Calculated properties

formula & symmetry & case & theory & distance from the Ru atom to its nearest neighbour, O (charge 0) [Å] & displacement of the Ru atom from the lattice site (charge 0) [Å] \\
\hline
MgZnO2 & Pmc21 & Ru on Mg's site, an ordered alloy & DD-RSH-CAM & 2.11 & 0.11 \\